Simulation summary

1. BaTiO3 (P4mm), (101) surface, tetragonal perovskite structure, 17.2 Å slab, relaxed in the 1×1 cell, cut between atomic planes 0.05 Å apart, with O outermost on both sides: DFT (r2SCAN) (remark: in r2SCAN the structure is unstable, or nearly so, even before it's strained; may depend on the slab's thickness; may be a surface state) ionization potential, lower of its 2 distinct values 4.01 eV, highest of the 2 distinct vacuum-referenced ionization energies 6.09 eV
2. cubic CdSe (F-43m, no. 216), (110) facet, optimized 1×1 slab, 19.5 Å thick, cut between layers with spacing d = 2.17 Å, Cd + Se termination at both top and bottom: DFT (r2SCAN) (remark: may be a surface state) ionisation potential (vacuum level minus highest occupied level) 5.98 eV